Relaxed structures from a DFT study of interstitial H near the interface of nitrided SiO2 on 4H-SiC(11-20)

They can include metastable forms and reference structures, such as a clean host or a free molecule. Learned potentials proposed many of the starting structures, and made any amorphous part.

A periodic cell (C68H5N12O60Si107, charge -1), relaxed in r2SCAN:
252
Lattice="10.6618 0 0 0 10.0772 0 0.2082 1.0451 27.3764" pbc="T T T"
Si 2.629 0.162 0.593
C 2.718 2.124 0.555
Si 0.94 2.875 0.634
Si 8.012 0.399 0.722
Si 9.941 5.381 0.704
Si 6.186 7.815 0.712
C 6.298 9.689 0.698
Si 6.264 2.849 0.782
N 0.867 4.638 0.848
Si 4.582 5.279 0.772
Si 0.932 7.834 0.77
N 0.999 9.598 0.843
N 7.85 2.15 0.904
N 6.207 4.602 0.891
N 4.614 7.032 0.901
N 10.006 7.133 0.899
C 0.035 2.122 2.127
C 8.927 4.662 2.132
C 7.199 7.167 2.144
C 3.613 9.653 2.12
C 8.957 9.696 2.148
Si 0.07 0.232 2.167
Si 5.37 0.26 2.198
C 5.341 2.142 2.239
Si 3.576 2.739 2.199
Si 8.906 2.772 2.177
C 3.576 4.635 2.211
Si 1.813 5.266 2.201
Si 7.158 5.279 2.196
C 1.869 7.147 2.216
Si 3.639 7.746 2.207
Si 8.974 7.796 2.179
Si 2.713 0.212 3.708
Si 8.063 0.242 3.731
C 2.687 2.111 3.718
C 8.056 2.144 3.743
Si 0.912 2.746 3.72
C 0.929 4.639 3.741
Si 9.815 5.277 3.729
C 9.824 7.179 3.743
Si 6.292 7.793 3.731
C 0.933 9.68 3.732
C 6.28 9.685 3.721
Si 6.264 2.761 3.76
C 6.278 4.655 3.751
Si 4.488 5.268 3.758
C 4.512 7.169 3.759
Si 0.951 7.787 3.752
Si 0.054 0.233 5.279
Si 5.388 0.232 5.27
C 0.043 2.126 5.266
C 5.374 2.127 5.279
Si 3.593 2.744 5.272
Si 8.931 2.755 5.285
C 3.598 4.634 5.28
C 8.933 4.644 5.264
Si 1.821 5.266 5.282
Si 7.158 5.276 5.286
C 1.836 7.163 5.279
C 7.17 7.171 5.267
Si 3.615 7.789 5.288
Si 8.944 7.794 5.283
C 3.608 9.678 5.255
C 8.939 9.682 5.267
C 2.709 2.125 6.81
C 8.041 2.129 6.815
Si 0.933 2.749 6.814
Si 6.264 2.753 6.819
C 0.936 4.638 6.812
C 6.268 4.642 6.813
Si 4.491 5.268 6.821
Si 9.824 5.272 6.811
C 4.499 7.165 6.819
C 9.831 7.167 6.809
Si 0.945 7.789 6.818
Si 6.275 7.791 6.812
C 0.941 9.678 6.816
C 6.271 9.679 6.803
Si 2.716 10.309 6.811
Si 8.049 10.312 6.814
C 5.373 2.127 8.342
C 10.707 2.124 8.345
C 3.601 4.639 8.347
C 8.933 4.638 8.334
C 1.836 7.164 8.341
C 7.167 7.166 8.336
C 3.605 9.679 8.348
C 8.939 9.677 8.343
Si 5.383 10.311 8.347
Si 3.598 2.75 8.361
Si 8.929 2.751 8.361
Si 1.824 5.268 8.356
Si 7.16 5.271 8.354
Si 3.61 7.79 8.363
Si 8.943 7.788 8.351
Si 10.714 10.309 8.366
C 2.705 2.125 9.899
C 8.038 2.125 9.89
Si 0.924 2.746 9.898
Si 6.262 2.754 9.884
C 0.932 4.633 9.88
C 6.268 4.641 9.879
Si 4.494 5.27 9.89
Si 9.816 5.261 9.888
C 4.507 7.168 9.893
C 9.837 7.159 9.87
Si 0.95 7.784 9.884
Si 6.285 7.789 9.884
C 0.943 9.675 9.908
C 6.274 9.677 9.868
Si 2.717 10.307 9.903
Si 8.053 10.309 9.892
C 5.372 2.136 11.405
C 10.7 2.121 11.426
Si 3.587 2.758 11.447
C 3.605 4.649 11.413
C 8.931 4.635 11.406
Si 1.818 5.255 11.424
Si 7.157 5.267 11.429
C 1.846 7.165 11.398
C 7.175 7.168 11.404
Si 3.627 7.788 11.446
Si 8.965 7.78 11.419
C 3.606 9.685 11.443
C 8.938 9.673 11.419
Si 5.395 10.312 11.408
Si 8.912 2.745 11.455
Si 10.711 10.302 11.468
C 9.886 7.154 12.937
C 6.289 9.674 12.94
C 2.662 2.137 13.027
C 8.01 2.095 13.004
Si 0.879 2.719 13.009
Si 6.259 2.768 12.96
C 0.926 4.617 12.97
C 6.248 4.654 12.982
Si 9.808 5.249 13.004
Si 4.489 5.276 12.973
C 4.552 7.162 13.01
Si 0.981 7.779 12.953
Si 6.328 7.777 12.98
Si 2.699 10.331 12.995
Si 8.065 10.294 12.988
C 0.946 9.669 13.062
N 5.226 2.131 14.238
N 2.008 7.104 14.213
N 10.562 2 14.302
N 3.505 4.616 14.285
N 7.334 7.129 14.272
N 9.003 9.578 14.318
C 8.932 4.619 14.44
Si 7.295 5.338 14.442
Si 1.896 5.358 14.383
Si 8.946 7.805 14.412
Si 5.352 10.448 14.355
Si 8.975 2.815 14.517
Si 3.65 2.87 14.451
Si 3.58 7.817 14.468
C 3.651 9.681 14.469
Si 10.579 10.338 14.542
H 3.14 10.04 15.373
O 6.345 10.108 15.579
O 6.398 4.935 15.747
O 9.725 7.273 15.738
H 8.395 2.231 15.753
O 1.044 5.173 15.76
O 4.122 7.332 15.928
O 3.155 2.531 15.991
O 0.451 9.912 16.067
Si 10.686 6.217 16.524
O 4.142 4.708 17.136
Si 5.735 5.065 17.18
Si 6.392 10.016 17.157
H 0.909 7.09 17.299
Si 3.335 3.338 17.4
Si 4.628 7.603 17.432
O 9.756 5.347 17.559
O 5.128 9.129 17.624
O 7.758 9.321 17.612
O 5.839 6.576 17.743
Si 0.544 9.975 17.692
O 6.42 1.408 17.78
O 0.395 1.443 18.119
O 1.904 3.581 18.09
O 6.416 4.018 18.208
O 1.967 9.457 18.277
O 4.23 2.522 18.497
O 3.457 7.364 18.527
O 10.09 9.157 18.564
Si 5.841 2.59 18.684
Si 0.941 2.658 19.002
Si 8.542 9.298 19.012
Si 9.968 5.059 19.123
O 10.306 3.513 19.447
Si 2.769 8.56 19.363
O 0.589 5.941 19.591
O 7.956 8.043 19.845
O 8.279 10.613 19.94
O 8.702 5.515 20.038
O 3.958 9.41 20.062
O 6.328 2.377 20.201
O 1.81 2.156 20.276
O 1.836 7.991 20.568
Si 8.508 6.915 20.844
Si 7.23 1.259 20.944
Si 0.758 6.847 20.906
O 9.97 7.457 21.323
Si 4.575 9.85 21.481
O 6.16 10.222 21.477
Si 2.332 1.853 21.754
O 3.75 1.098 21.885
O 8.102 2.023 22.088
O 1.161 5.859 22.131
O 7.521 6.706 22.099
O 1.174 0.96 22.469
O 4.316 8.633 22.52
O 2.569 3.198 22.638
O 9.759 4.159 22.672
O 7.062 4.272 22.926
Si 8.382 3.323 23.022
Si 0.226 5.196 23.274
Si 6.857 5.838 23.305
O 5.308 6.334 23.524
Si 4.939 7.909 23.818
O 10.163 6.374 24.069
O 6.387 8.562 24.05
Si 1.014 10.827 24.062
Si 2.303 3.379 24.225
O 1.204 4.538 24.372
O 10.122 10.718 24.423
O 1.888 9.564 24.521
O 8.61 2.809 24.552
O 7.649 6.013 24.717
O 1.647 2.031 24.828
O 7.549 10.554 25.006
O 3.622 3.707 25.083
O 4 8.222 25.114
O 8.871 8.283 25.08
Si 8.893 1.351 25.182
Si 9.056 6.68 25.174
Si 7.415 8.965 25.199
Si 2.842 9.163 25.763
Si 4.046 3.98 26.617
O 9.48 6.12 26.627
O 6.874 8.415 26.611
O 3.386 10.483 26.603
O 9.166 1.325 26.769
O 5.599 3.465 26.826
H 0.401 3.606 26.78
O 4.112 5.61 26.834
O 1.887 8.356 26.792
H 5.965 11.079 27.185

A periodic cell (C68H5N12O60Si107, net moment 1 μB), relaxed in r2SCAN:
252
Lattice="10.6618 0 0 0 10.0772 0 0.2082 1.0451 27.3764" pbc="T T T"
Si 2.632 0.173 0.595
C 2.721 2.134 0.557
Si 0.945 2.884 0.631
Si 8.013 0.404 0.723
Si 9.948 5.389 0.678
Si 6.194 7.819 0.708
C 6.3 9.693 0.698
Si 6.264 2.856 0.778
N 0.873 4.646 0.849
Si 4.585 5.289 0.773
Si 0.932 7.845 0.768
N 1.002 9.608 0.847
N 7.85 2.154 0.905
N 6.209 4.609 0.893
N 4.62 7.041 0.903
N 10.006 7.139 0.896
C 0.038 2.131 2.128
C 8.931 4.671 2.12
C 7.201 7.175 2.149
C 3.615 9.662 2.124
Si 0.072 0.242 2.167
Si 5.372 0.267 2.196
C 5.344 2.15 2.241
Si 3.579 2.748 2.197
Si 8.909 2.78 2.171
C 3.579 4.645 2.215
Si 1.816 5.276 2.199
Si 7.161 5.287 2.193
C 1.871 7.157 2.217
Si 3.642 7.756 2.204
Si 8.976 7.802 2.177
C 8.959 9.704 2.153
Si 2.716 0.221 3.707
Si 8.066 0.251 3.731
C 2.691 2.121 3.723
C 8.06 2.154 3.746
Si 0.915 2.755 3.718
C 0.931 4.648 3.744
Si 9.818 5.286 3.723
C 9.826 7.187 3.746
Si 6.294 7.801 3.729
C 0.935 9.69 3.736
C 6.283 9.694 3.725
Si 6.268 2.77 3.759
C 6.281 4.664 3.755
Si 4.491 5.277 3.758
C 4.513 7.178 3.763
Si 0.954 7.797 3.751
Si 0.057 0.242 5.279
Si 5.391 0.242 5.269
C 0.047 2.136 5.272
C 5.378 2.137 5.285
Si 3.596 2.753 5.271
Si 8.935 2.764 5.285
C 3.6 4.643 5.286
C 8.935 4.654 5.27
Si 1.823 5.275 5.281
Si 7.16 5.286 5.286
C 1.838 7.173 5.285
C 7.171 7.18 5.273
Si 3.616 7.799 5.287
Si 8.946 7.803 5.282
C 3.61 9.688 5.261
C 8.941 9.691 5.274
C 2.713 2.135 6.817
C 8.044 2.14 6.825
Si 0.936 2.759 6.814
Si 6.267 2.763 6.82
C 0.938 4.647 6.82
C 6.27 4.652 6.823
Si 4.493 5.279 6.822
Si 9.826 5.282 6.813
C 4.5 7.175 6.825
C 9.832 7.177 6.818
Si 0.947 7.799 6.818
Si 6.277 7.802 6.81
C 0.944 9.688 6.823
C 6.274 9.69 6.809
Si 2.719 10.319 6.811
Si 8.051 10.322 6.815
C 7.167 7.177 8.344
Si 5.385 10.322 8.346
C 5.377 2.139 8.352
C 10.71 2.135 8.355
Si 3.601 2.76 8.361
Si 8.934 2.76 8.364
C 3.603 4.649 8.358
C 8.935 4.649 8.354
Si 1.827 5.279 8.355
Si 7.161 5.283 8.356
C 1.836 7.174 8.351
Si 3.611 7.801 8.361
Si 8.944 7.799 8.352
C 3.607 9.69 8.356
C 8.941 9.688 8.355
Si 10.717 10.318 8.368
C 2.709 2.136 9.909
C 8.04 2.137 9.906
Si 0.929 2.754 9.899
Si 6.263 2.764 9.887
C 0.935 4.644 9.892
C 6.27 4.653 9.894
Si 4.495 5.282 9.893
Si 9.82 5.276 9.895
C 4.507 7.179 9.9
C 9.836 7.171 9.885
Si 0.953 7.795 9.888
Si 6.284 7.802 9.881
C 0.945 9.685 9.919
C 6.276 9.69 9.877
Si 2.721 10.317 9.905
Si 8.054 10.319 9.896
C 5.379 2.149 11.419
C 10.702 2.129 11.437
C 8.921 4.641 11.442
C 3.616 4.658 11.431
Si 1.83 5.268 11.423
Si 7.148 5.287 11.433
C 1.847 7.175 11.411
C 7.175 7.183 11.411
Si 3.628 7.8 11.445
Si 8.963 7.8 11.421
C 8.939 9.692 11.438
Si 5.397 10.324 11.409
Si 8.917 2.747 11.459
Si 3.59 2.765 11.453
C 3.609 9.697 11.452
Si 10.716 10.309 11.472
C 6.291 9.693 12.948
C 2.664 2.145 13.036
C 8.017 2.126 13.037
Si 0.888 2.721 13.006
Si 6.248 2.771 12.976
C 0.928 4.625 12.969
C 6.263 4.661 13.012
Si 4.478 5.29 12.992
Si 9.84 5.283 12.954
C 4.55 7.173 13.012
C 9.885 7.17 12.953
Si 0.993 7.788 12.969
Si 6.316 7.798 12.97
Si 2.705 10.337 13.002
Si 8.069 10.299 13.008
C 0.95 9.677 13.075
N 2.011 7.103 14.235
N 10.572 2.005 14.321
N 5.222 2.142 14.254
N 3.49 4.625 14.308
N 7.319 7.139 14.269
N 9.01 9.579 14.346
Si 1.879 5.366 14.402
Si 8.932 7.817 14.431
Si 5.347 10.456 14.369
Si 8.988 2.764 14.534
Si 3.641 2.873 14.467
C 8.992 4.667 14.542
Si 7.236 5.38 14.461
Si 3.587 7.821 14.478
C 3.649 9.687 14.48
Si 10.599 10.33 14.563
H 3.139 10.043 15.386
O 6.354 10.118 15.578
O 0.911 5.136 15.716
O 9.631 7.105 15.741
H 8.409 2.269 15.802
O 6.453 4.933 15.804
Si 9.973 5.495 15.913
O 4.181 7.322 15.907
O 3.143 2.522 15.996
O 0.448 9.904 16.081
H 1.238 7.343 17.005
O 4.149 4.684 17.128
Si 5.732 5.052 17.227
Si 6.404 10.02 17.16
Si 3.332 3.32 17.414
O 9.542 5.055 17.41
Si 4.639 7.603 17.429
O 5.145 9.124 17.622
O 7.785 9.342 17.585
Si 0.538 9.979 17.717
O 6.419 1.417 17.77
O 5.837 6.567 17.767
O 0.371 1.453 18.117
O 1.897 3.576 18.082
O 6.404 4.003 18.248
O 1.974 9.489 18.291
O 4.221 2.501 18.505
O 3.426 7.355 18.466
O 10.091 9.146 18.574
Si 5.83 2.566 18.712
Si 0.937 2.66 19.011
Si 9.874 5.024 18.992
Si 8.534 9.284 19.009
O 0.436 6.042 19.322
Si 2.752 8.53 19.346
O 10.319 3.539 19.451
O 7.891 8.025 19.791
O 8.616 5.494 19.908
O 8.27 10.59 19.942
O 3.96 9.319 20.068
O 6.307 2.329 20.221
O 1.809 2.146 20.27
O 1.785 7.923 20.497
Si 0.664 6.796 20.742
Si 8.433 6.869 20.769
Si 7.213 1.209 20.963
O 9.901 7.407 21.231
Si 4.569 9.788 21.484
O 6.154 10.155 21.469
Si 2.348 1.832 21.745
O 3.748 1.047 21.844
O 1.046 5.724 21.902
O 7.464 6.634 22.031
O 8.067 1.97 22.114
O 1.177 0.965 22.468
O 4.305 8.592 22.54
O 2.636 3.17 22.617
O 9.693 4.122 22.641
O 7.011 4.224 22.934
Si 8.336 3.284 23.033
Si 0.189 5.164 23.162
Si 6.842 5.8 23.289
O 5.305 6.308 23.553
Si 4.943 7.885 23.841
O 10.182 6.373 23.971
O 6.396 8.534 24.054
Si 1.024 10.841 24.065
Si 2.315 3.393 24.189
O 1.21 4.553 24.247
O 10.136 10.718 24.433
O 1.913 9.587 24.52
O 8.593 2.793 24.563
O 7.692 5.989 24.665
O 1.646 2.061 24.813
O 8.889 8.265 25.049
O 7.561 10.53 25.011
O 3.606 3.742 25.081
Si 9.099 6.665 25.113
O 4.011 8.222 25.136
Si 8.898 1.337 25.189
Si 7.433 8.94 25.195
Si 2.852 9.173 25.768
Si 4.043 3.994 26.613
O 9.536 6.125 26.576
O 6.906 8.403 26.619
O 3.393 10.493 26.611
O 9.171 1.321 26.776
O 5.596 3.476 26.825
H 0.409 3.618 26.774
O 4.111 5.623 26.839
O 1.887 8.369 26.792
H 5.969 11.084 27.184

A periodic cell (C68H5N12O60Si107, net moment 1 μB), relaxed in r2SCAN:
252
Lattice="10.6618 0 0 0 10.0772 0 0.2082 1.0451 27.3764" pbc="T T T"
Si 2.641 0.17 0.604
C 2.73 2.13 0.565
Si 0.954 2.881 0.641
Si 8.022 0.399 0.733
Si 9.957 5.386 0.688
Si 6.202 7.816 0.717
C 6.309 9.689 0.705
Si 6.274 2.853 0.786
Si 4.594 5.286 0.782
Si 0.941 7.841 0.778
N 7.86 2.15 0.91
N 0.883 4.644 0.856
N 6.218 4.606 0.9
N 4.628 7.038 0.91
N 10.015 7.136 0.902
N 1.011 9.605 0.853
C 0.048 2.127 2.136
C 8.94 4.667 2.127
C 3.624 9.659 2.131
Si 0.082 0.238 2.175
Si 5.382 0.263 2.204
C 5.354 2.146 2.248
Si 3.589 2.744 2.207
Si 8.918 2.777 2.179
C 3.589 4.641 2.223
Si 1.825 5.273 2.208
Si 7.17 5.284 2.202
C 1.88 7.154 2.225
C 7.21 7.171 2.156
Si 3.651 7.753 2.214
Si 8.985 7.799 2.186
C 8.968 9.7 2.161
Si 2.726 0.218 3.716
Si 8.075 0.248 3.74
C 2.7 2.118 3.731
Si 0.925 2.752 3.728
Si 9.828 5.283 3.731
Si 6.304 7.799 3.738
C 0.945 9.687 3.742
C 6.292 9.691 3.732
C 8.07 2.151 3.753
Si 6.278 2.767 3.767
C 0.941 4.645 3.753
C 6.291 4.661 3.762
Si 4.5 5.274 3.767
C 4.522 7.175 3.771
C 9.836 7.184 3.754
Si 0.963 7.794 3.762
Si 0.067 0.237 5.286
Si 5.401 0.238 5.276
C 0.057 2.133 5.28
C 5.388 2.134 5.292
Si 3.606 2.75 5.28
Si 8.945 2.761 5.293
C 3.61 4.64 5.295
C 8.945 4.651 5.277
Si 1.833 5.274 5.291
Si 7.171 5.284 5.294
C 1.847 7.171 5.296
C 7.181 7.178 5.281
Si 3.625 7.797 5.297
Si 8.957 7.801 5.291
C 3.62 9.686 5.268
C 8.951 9.689 5.28
C 2.723 2.133 6.825
C 8.055 2.136 6.831
Si 0.947 2.757 6.822
Si 6.277 2.76 6.827
C 0.949 4.646 6.829
C 6.281 4.65 6.83
Si 4.503 5.278 6.829
Si 9.837 5.281 6.821
C 4.508 7.173 6.835
C 9.842 7.174 6.826
Si 0.957 7.797 6.834
Si 6.285 7.801 6.82
C 0.953 9.684 6.827
C 6.286 9.687 6.815
Si 2.727 10.315 6.821
Si 8.063 10.318 6.823
Si 5.396 10.315 8.35
C 5.388 2.135 8.359
C 10.72 2.135 8.362
Si 3.612 2.759 8.367
Si 8.945 2.757 8.367
C 3.613 4.648 8.367
C 8.946 4.644 8.36
Si 1.836 5.284 8.365
Si 7.174 5.283 8.361
C 1.839 7.177 8.375
C 7.178 7.175 8.352
Si 3.615 7.8 8.37
Si 8.955 7.797 8.358
C 3.62 9.688 8.361
C 8.954 9.688 8.364
Si 0.074 10.319 8.371
C 2.723 2.136 9.918
C 8.052 2.138 9.91
Si 0.938 2.745 9.909
Si 6.278 2.762 9.89
C 0.946 4.638 9.902
C 6.283 4.651 9.9
Si 4.51 5.281 9.895
Si 9.83 5.274 9.899
C 4.518 7.177 9.909
C 9.84 7.161 9.887
Si 0.942 7.815 9.931
Si 6.295 7.802 9.886
C 0.968 9.696 9.911
C 6.285 9.687 9.881
Si 2.731 10.319 9.901
Si 8.059 10.323 9.903
C 5.397 2.144 11.427
C 10.711 2.112 11.445
C 3.635 4.647 11.437
C 8.932 4.636 11.45
Si 1.851 5.255 11.421
Si 7.163 5.292 11.432
C 1.89 7.149 11.431
C 7.185 7.185 11.42
Si 3.644 7.803 11.442
Si 9.001 7.819 11.421
C 8.931 9.702 11.445
Si 5.416 10.32 11.412
Si 8.934 2.738 11.46
Si 3.609 2.758 11.452
C 3.621 9.697 11.461
Si 10.726 10.252 11.472
Si 0.898 7.874 12.808
C 2.68 2.146 13.043
C 8.03 2.126 13.047
Si 0.894 2.701 13.003
Si 6.266 2.771 12.976
C 0.936 4.619 12.974
C 6.276 4.662 13.018
Si 4.496 5.281 12.985
Si 9.842 5.277 12.958
C 4.548 7.165 13.023
C 9.867 7.151 12.971
Si 6.334 7.798 12.974
C 6.302 9.689 12.961
Si 2.72 10.344 13.009
Si 8.078 10.301 13.003
C 0.971 9.711 13.11
N 10.586 2.013 14.345
N 5.242 2.149 14.264
N 3.5 4.627 14.312
N 1.987 7.147 14.317
N 7.325 7.138 14.291
Si 1.885 5.301 14.399
Si 8.938 7.821 14.438
N 9.023 9.581 14.353
Si 5.375 10.465 14.375
Si 8.994 2.758 14.545
Si 3.657 2.863 14.467
Si 7.246 5.377 14.465
Si 3.671 7.856 14.482
C 3.676 9.701 14.493
C 9.001 4.661 14.554
Si 10.61 10.338 14.573
H 1.474 7.437 15.157
H 3.171 10.05 15.404
O 6.366 10.122 15.594
O 0.929 5.188 15.73
O 9.683 7.117 15.745
H 8.417 2.26 15.814
O 6.463 4.924 15.809
Si 9.969 5.493 15.916
O 4.163 7.33 15.933
O 3.155 2.527 15.999
O 0.458 9.865 16.09
O 4.162 4.685 17.135
Si 5.748 5.045 17.232
Si 6.415 10.018 17.174
Si 3.347 3.319 17.419
O 9.548 5.056 17.414
Si 4.656 7.598 17.453
O 5.155 9.12 17.636
O 7.792 9.333 17.598
Si 0.541 9.966 17.726
O 6.431 1.412 17.79
O 5.857 6.563 17.765
O 0.409 1.441 18.121
O 1.91 3.577 18.084
O 6.416 3.999 18.258
O 1.966 9.417 18.266
O 4.232 2.5 18.511
O 3.444 7.331 18.486
O 10.092 9.144 18.589
Si 5.841 2.564 18.726
Si 0.955 2.658 19.017
Si 9.881 5.02 18.997
Si 8.536 9.278 19.026
O 0.442 6.043 19.319
O 10.329 3.533 19.444
Si 2.755 8.507 19.357
O 7.893 8.017 19.802
O 8.624 5.487 19.914
O 8.273 10.586 19.955
O 3.948 9.322 20.071
O 6.314 2.329 20.236
O 1.823 2.149 20.277
O 1.792 7.907 20.512
Si 0.665 6.784 20.75
Si 8.437 6.859 20.78
Si 7.215 1.203 20.976
O 9.905 7.401 21.235
Si 4.567 9.78 21.489
O 6.153 10.145 21.465
Si 2.356 1.832 21.758
O 3.754 1.043 21.852
O 1.041 5.704 21.902
O 7.468 6.622 22.039
O 8.066 1.96 22.13
O 1.183 0.965 22.474
O 4.309 8.58 22.539
O 2.646 3.169 22.628
O 9.693 4.11 22.648
O 7.012 4.216 22.944
Si 8.336 3.276 23.048
Si 0.188 5.152 23.171
Si 6.845 5.792 23.302
O 5.308 6.303 23.559
Si 4.946 7.88 23.848
O 10.181 6.365 23.972
O 6.4 8.53 24.057
Si 1.029 10.838 24.073
Si 2.323 3.391 24.2
O 1.214 4.548 24.253
O 10.14 10.717 24.436
O 1.918 9.584 24.525
O 8.596 2.788 24.577
O 7.696 5.982 24.675
O 1.653 2.058 24.819
O 8.892 8.26 25.049
O 7.566 10.525 25.013
O 3.612 3.742 25.09
Si 9.104 6.66 25.122
O 4.014 8.22 25.138
Si 8.902 1.331 25.2
Si 7.437 8.936 25.202
Si 2.857 9.171 25.776
Si 4.052 3.992 26.624
O 9.547 6.123 26.582
O 6.91 8.399 26.625
O 3.4 10.491 26.615
O 9.178 1.311 26.784
O 5.605 3.473 26.831
H 0.419 3.616 26.783
O 4.12 5.62 26.846
O 1.893 8.367 26.798
H 5.978 11.081 27.191
